Computed values

Within r2SCAN+rVV10, a neutral Te vacancy (site 5 of 5) in Mo4S2SeTe5 (Pm) (24-atom cell, from the pure elements) (remark: doubtful: it includes the strain energy of another functional's geometry) is found to have a formation energy of 2.77 eV. Within PBEsol, the La$_3$SiI$_5$(010) surface (P-1) (slab thickness = 8.7 Å) is found to have a surface energy of 0.09 J/m2.